First-principles data

MgY3S (Pm-3m, #221); HSE06; bulk modulus K: 62 GPa
Na2Mg2SbP (P4/nmm, #129), superlattice period 2 + 2; PBEsol; bulk modulus K: 34 GPa
TiZnBi (I4/mmm); PBEsol; bulk modulus K: 75 GPa
BaSnBiTaO6 (Cm, #8); SevenNet-0 (machine-learned potential); bulk modulus K: 68 GPa